Computed values

HSE06 on r²SCAN geometries predicts that an O atom (bonded to 1 In and 3 Zn; 2.86 Å from the defect) at interstitial H (charge -1; as H on metal; nearest metals Zn at 1.7 Å, In at 1.9 Å, Zn at 2.2 Å, Zn at 3.3 Å and In at 3.5 Å) in a-InGaZnO (In:Ga:Zn = 5:1:6) (remark: such values missed their lab check; a learned potential made the glass; usually not the lowest form at this charge) has a quadrupole coupling C_Q of ¹⁷O of -1.95 MHz. HSE06 on r²SCAN geometries gives an O atom (bonded to 1 In and 2 Ga; 3.92 Å from the defect) (the higher in coupling of 2 such) at interstitial H (charge -1; as a hydroxyl; nearest metals Zn at 2.3 Å, Ga at 2.5 Å, In at 2.7 Å, In at 3.0 Å and Ga at 3.1 Å) in a-InGaZnO (In:Ga:Zn = 2:3:1) (remark: such values missed their lab check; a learned potential made the glass; it may ionize in a larger cell; metals trap two of the electrons, and in HSE06 such forms are almost never as stable as charge +1; includes a lasting rearrangement of the glass) a quadrupole coupling C_Q of ¹⁷O of 4.40 MHz. HSE06 on r²SCAN geometries predicts that an O atom (bonded to 3 Ga; 3.32 Å from the defect) at an O vacancy (charge 0; the missing O was bonded to 2 Ga and 2 Zn; nearest metals Zn at 1.6 Å, Zn at 1.6 Å, Ga at 1.9 Å, Ga at 2.5 Å and Ga at 3.5 Å) in amorphous Ga-Zn oxide (Ga:Zn = 2:1) (remark: such values missed their lab check; a learned potential made the glass) has a quadrupole coupling C_Q of ¹⁷O of 4.49 MHz. LAK on r²SCAN geometries gives an O atom (bonded to 3 In and 1 Zn; 2.67 Å from the defect) at an O vacancy holding two H (charge +2; as one H on metal and a hydroxyl; the missing O was bonded to 3 In and 1 Zn; nearest metals In at 2.1 Å, In at 2.1 Å, Zn at 2.5 Å, In at 2.6 Å and Zn at 3.2 Å) in a-InGaZnO (In:Ga:Zn = 2:1:3) (remark: such values missed their lab check; a learned potential made the glass; the sign means little, as η is near 1) a quadrupole coupling C_Q of ¹⁷O of -2.58 MHz. HSE06 on r²SCAN geometries gives an O atom (bonded to 2 In, 1 Ga and 1 Zn; 3.59 Å from the defect) at an O vacancy (charge 0; the missing O was bonded to 2 In and 1 Ga; nearest metals Ga at 1.5 Å, In at 1.6 Å, In at 2.3 Å, In at 3.2 Å and In at 3.5 Å) in a-InGaZnO (In:Ga:Zn = 10:1:1) (remark: such values missed their lab check; a learned potential made the glass) a quadrupole coupling C_Q of ¹⁷O of 3.70 MHz. LAK on r²SCAN geometries gives an O atom (bonded to 3 In and 1 Ga; to 2 In and 1 Ga without the defect; 3.14 Å from the defect) at interstitial H (charge -1; as a hydroxyl; nearest metals Ga at 2.5 Å, Ga at 2.5 Å, Ga at 2.5 Å, Ga at 2.6 Å and In at 2.8 Å) in amorphous ternary oxide containing indium and gallium in a mole ratio of 1 to 2 (remark: such values missed their lab check; a learned potential made the glass; metals trap two of the electrons, and in HSE06 such forms are almost never as stable as charge +1; includes a lasting rearrangement of the glass) a quadrupole coupling C_Q of ¹⁷O of -1.21 MHz. DFT-r2SCAN gives an O atom (bonded to 2 In and 2 Zn; 3.55 Å from the defect) at interstitial H (charge -1; as a hydroxyl; nearest metals Zn at 2.5 Å, In at 2.8 Å, Zn at 2.9 Å, Zn at 3.1 Å and In at 3.1 Å) in amorphous In-Zn oxide (In:Zn = 1:2) (remark: such values missed their lab check; a learned potential made the glass; it may ionize in a larger cell; metals trap two of the electrons, and in HSE06 such forms are almost never as stable as charge +1) a quadrupole coupling C_Q of ¹⁷O of -2.40 MHz and a field-gradient asymmetry η of 0.59. HSE06 on r²SCAN geometries gives an O atom (bonded to 3 In and 1 Ga at 1.86 to 2.29 Å) in amorphous ternary oxide containing indium and gallium in a mole ratio of 1 to 1 (defect-free, quenched sample 8) (remark: such values missed their lab check; a learned potential made the glass) a quadrupole coupling C_Q of ¹⁷O of -2.04 MHz. DFT-r2SCAN predicts that an O atom (bonded to 1 In, 1 Ga and 1 Zn at 1.93 to 2.10 Å) in a-InGaZnO (In:Ga:Zn = 2:1:2) (defect-free, quenched sample 7) (remark: such values missed their lab check; a learned potential made the glass) has a quadrupole coupling C_Q of ¹⁷O of 3.11 MHz and a field-gradient asymmetry η of 0.29. LAK on r²SCAN geometries gives an O atom (bonded to 2 In, 1 Ga and 1 Zn; 3.23 Å from the defect) at an O vacancy with one H 2.9 Å away (charge -1; as H on metal; the missing O was bonded to 2 In, 1 Ga and 1 Zn; the metals nearest to the vacant site are Ga at 1.4 Å, In at 2.0 Å, In at 2.2 Å, Zn at 2.4 Å and Ga at 3.2 Å) in a-InGaZnO (In:Ga:Zn = 3:1:1) (remark: such values missed their lab check; a learned potential made the glass; the structure isn't a minimum in HSE06; it may ionize in a larger cell; metals trap two of the electrons, and in HSE06 such forms are almost never as stable as charge +1) a quadrupole coupling C_Q of ¹⁷O of 3.05 MHz. LAK on r²SCAN geometries gives an O atom (bonded to 1 In and 3 Zn; 3.17 Å from the defect) at an O vacancy (charge 0; the missing O was bonded to 1 In and 2 Zn; nearest metals Zn at 1.7 Å, Zn at 1.8 Å, In at 1.8 Å, In at 3.2 Å and Ga at 3.5 Å) in a-InGaZnO (In:Ga:Zn = 3:1:2) (remark: such values missed their lab check; a learned potential made the glass) a quadrupole coupling C_Q of ¹⁷O of 2.87 MHz. HSE06 on r²SCAN geometries gives an O atom (bonded to 1 Ga and 2 Zn; 3.89 Å from the defect) at an O vacancy (charge 0; the missing O was bonded to 1 In, 1 Ga and 1 Zn; nearest metals In at 2.3 Å, Zn at 2.3 Å, Ga at 2.6 Å, Ga at 2.6 Å and Zn at 3.2 Å) in a-InGaZnO (In:Ga:Zn = 1:4:1) (remark: such values missed their lab check; a learned potential made the glass; it may ionize in a larger cell; includes a lasting rearrangement of the glass) a quadrupole coupling C_Q of ¹⁷O of -4.48 MHz. LAK on r²SCAN geometries gives an O atom (of a hydroxyl; neighbours Ga at 1.89 Å (which has 4 O), In at 2.22 Å (6 O); H at 0.970 Å; 0.97 Å from the defect) at an O vacancy holding two H (charge +2; as one H on metal and a hydroxyl; the missing O was bonded to 1 In, 1 Ga and 1 Zn; nearest metals Zn at 1.9 Å, Ga at 1.9 Å, In at 2.3 Å, Ga at 3.3 Å and In at 3.7 Å) in amorphous In-Ga-Zn oxide (In:Ga:Zn = 3:2:1) (remark: such values missed their lab check; a learned potential made the glass; the sign means little, as η is near 1) a quadrupole coupling C_Q of ¹⁷O of 6.55 MHz and a field-gradient asymmetry η of 0.91. DFT-r2SCAN predicts that an O atom (bonded to 1 In and 3 Zn; 2.67 Å from the defect) at an O vacancy holding one H (charge -1; as H on metal; the missing O was bonded to 1 In and 3 Zn; nearest metals Zn at 1.9 Å, Zn at 2.0 Å, Zn at 2.1 Å, In at 2.2 Å and Zn at 3.1 Å) in amorphous ternary oxide containing indium and zinc in a mole ratio of 1 to 3 (remark: such values missed their lab check; a learned potential made the glass; it may ionize in a larger cell; metals trap two of the electrons, and in HSE06 such forms are almost never as stable as charge +1) has a quadrupole coupling C_Q of ¹⁷O of 3.09 MHz and a field-gradient asymmetry η of 0.23. DFT-r2SCAN predicts that an O atom (bonded to 3 In and 1 Ga; 2.50 Å from the defect) at an O vacancy holding two H (charge 0; as two H on metals; the missing O was bonded to 4 In; nearest metals In at 2.2 Å, In at 2.2 Å, In at 2.3 Å, In at 2.4 Å and Ga at 3.7 Å) in amorphous ternary oxide containing indium and gallium in a mole ratio of 2 to 1 (remark: such values missed their lab check; a learned potential made the glass) has a quadrupole coupling C_Q of ¹⁷O of -2.29 MHz and a field-gradient asymmetry η of 0.85. HSE06 on r²SCAN geometries predicts that an O atom (bonded to 4 In and 1 Zn at 2.08 to 2.42 Å) in amorphous ternary oxide containing indium and zinc in a mole ratio of 2 to 1 (defect-free, quenched sample 5) (remark: such values missed their lab check; a learned potential made the glass) has a quadrupole coupling C_Q of ¹⁷O of 2.64 MHz.